the CHCHCHCHC* ⟶ CHCHCHC* + CH* dissociation on the mixed Ru/Si-terminated (110) facet of RuSi (CsCl type) was studied in harmonic transition-state theory on rev-vdW-DF2 (remark: this method missed its lab check on barriers; a lower minimum than the products' lies just after the saddle), where its base-10 logarithm of the per-site reverse rate constant in s⁻¹ at 300 °C and unit coverages equals 9.2.